Calculated properties

According to DFT-PBEsol, Lu6TaO12 in R-3 has an average volume per atom of 12.7 Å³/atom.